At the r2SCAN level, Zn2CdSe3 (space group Cc, No. 9) (temperature: 300, carriers: electrons, doping: 19) shows an AMSET electron mobility along the second-best axis at 300 K of 457 cm²/Vs, a POP share of the total electron scattering rate at 300 K (pure crystal) of 98 %, a Fröhlich scattering rate for electrons in the pristine material at 300 K of 30.0 per ps, an AMSET carrier mobility at an n-type doping level of 10¹⁹ cm⁻³ and T = 300 K of 433 cm²/Vs, a σ (AMSET, ne = 10¹⁹ cm⁻³, T = 300 K) of 694 S/cm and a maximum n-type power factor along the best axis at 300 K (AMSET) of 5.7 μW/(cm K²). At the r2SCAN level, Cu2CdGeSeS3 (space group Cm) (temperature: 300, carriers: electrons, doping: 19) shows an AMSET electron mobility along the second-best axis at 300 K of 710 cm²/Vs, a POP share of the total electron scattering rate at 300 K (pure crystal) of 95 %, a Fröhlich scattering rate for electrons in the pristine material at 300 K of 16.4 per ps, an AMSET carrier mobility at an n-type doping level of 10¹⁹ cm⁻³ and T = 300 K of 478 cm²/Vs, a σ (AMSET, ne = 10¹⁹ cm⁻³, T = 300 K) of 766 S/cm and a maximum n-type power factor along the best axis at 300 K (AMSET) of 8.1 μW/(cm K²). At the r2SCAN level, GaAg2BSe4 (space group I-4, No. 82) (temperature: 300, carriers: electrons, doping: 19) shows an AMSET electron mobility along the second-best axis at 300 K of 413 cm²/Vs, a POP share of the total electron scattering rate at 300 K (pure crystal) of 87 %, a Fröhlich scattering rate for electrons in the pristine material at 300 K of 24.9 per ps, an AMSET carrier mobility at an n-type doping level of 10¹⁹ cm⁻³ and T = 300 K of 429 cm²/Vs, a σ (AMSET, ne = 10¹⁹ cm⁻³, T = 300 K) of 687 S/cm and a maximum n-type power factor along the best axis at 300 K (AMSET) of 7.0 μW/(cm K²).